First-principles data

Chevrel-phase Mo6KS8, neutral O in an interstitial position (O(i)), 30 atoms/cell / MS0 / density of states within about 0.4 eV of the Fermi energy: 0.463 states/eV per atom